At the r2SCAN level, the recoil ejection of Hf from the surface of hydroxylated monoclinic HfO2(001), with 7.6 bridging OH per nm², then modified (OH replaced by F: 5.7 per nm²) (Hf launched straight out along the surface normal, 4×Hf-O + 2×Hf-F bonds, 1.16 Å under the highest atom, A = 1.06 nm², T = 0 K) shows a mean Hf–O anchoring bond length, pre-kick of 2.05 Å, a mean Hf–F anchoring bond length, pre-kick of 2.11 Å, a Bader charge on the kicked Hf atom before the kick of 2.62 e, an avg. Bader charge (bonded F neighbors, pre-kick) of -0.76 e and an avg. Bader charge (bonded O neighbors, pre-kick) of -1.29 e.